r2SCAN+SOC run on Cd5Hg3Se6Te2 (P1, #1), neutral Se vacancy defect (VSe) (site 3 of 6), vs. pure elements, 32 atoms/cell (remark: doubtful: it includes the strain energy of another functional's geometry) finished: formation energy = 2.99 eV
PBEsol run on Zr6N5(110) surface (C2/m, #12), 4.6 Å thick film finished: vacuum work function = 3.43 eV
PBEsol run on Au8Ag3In2(110) surface (Cmmm, #65), 21.0 Å thick film finished: mean NN distance = 2.743 Å, slab thickness d between the centres of the outermost atoms = 19.13 Å, separation of the closest pair of atoms = 2.669 Å
HSE06 run on CaGeO3 perovskite (Pnma, #62), Er replacing Ca (ErCa), 1/8 substitution finished: calculated HOMO-LUMO energy gap ΔEHL = 0.000 eV
PBEsol run on ZrCuGaSe3(010) surface (Cmcm, #63), 13.4 Å thick film finished: calculated lowest direct bandgap = 0.153 eV
r2SCAN+D3(BJ) run on VOBr2 (Immm, #71), sheet, layer count 1 finished: net spin moment = 0.25 Bohr magnetons per atom
r²SCAN run on Ca6HfSe6S2 (I4/mmm, #139) finished: crystal density = 3.993 g/cm³, mean NN distance = 2.790 Å, a-axis length = 8.223 Å, c-axis length = 11.77 Å, average bond length from S to its 5 closest atoms = 2.859 Å, average bond length from Se to its 5 closest atoms = 2.897 Å
PET-MAD-S 1.6 (machine-learned potential) run on Li2TlAsI6 (R-3) finished: C44 = 8.70 GPa, Voigt-Reuss-Hill Poisson ratio ν_VRH = 0.195, longitudinal acoustic velocity (polycrystalline average) = 2.432 km/s, shear sound speed (polycrystalline) = 1.497 km/s, Debye characteristic temperature from elastic data = 145.2 K
r2SCAN+rVV10 run on Co5Ni2Ga (Amm2), neutral Co-on-Ni antisite (site 1 of 2), 32-atom cell finished: D(E) averaged from about 0.4 eV below to about 0.4 eV above EF = 0.793 states/eV per atom, spin polarisation near the Fermi level = -61.02 %, net magnetic moment of the simulation cell (spin only) = 40.48 μ_B, maximum atom-resolved spin moment = 1.993 μ_B
PBEsol run on MnAu12Ag3 (P4/mmm, #123) finished: spin polarisation near the Fermi level = -12.30 %, maximum atom-resolved spin moment = 4.170 μ_B
HSE06 run on AuAg2 (Fddd, #70), Zn replacing Ag (ZnAg) (next to 8 Ag and 4 Au), 1/16 substitution finished: energy of substitution = -0.31 eV
HSE06 run on MnFeSi2 (P2_1, #4), neutral Mn vacancy defect (VMn), vs. pure elements, 32 atoms/cell (remark: doubtful: it includes the strain energy of another functional's geometry) finished: formation energy = 0.79 eV
HSE06 run on Ag2SnSSe2 (Cmc2_1, #36) finished: calculated band gap = 0.89 eV
MGGAC run on padmaite (PdBiSe), (001) surface, 6.4 Å thick film finished: ionization potential = 4.93 eV
r²SCAN run on ScInS2 (R-3m), (11-20) surface, 5.5 Å film finished: EA = 3.73 eV
HSE06 run on Mo2Zn, (10-10) film, ≈12-Å-thick layer, film plane {211} in the underlying cubic frame, outermost Mo exchanged for Al finished: D(E) averaged from about 0.2 eV below to about 0.2 eV above EF = 0.248 states/eV per atom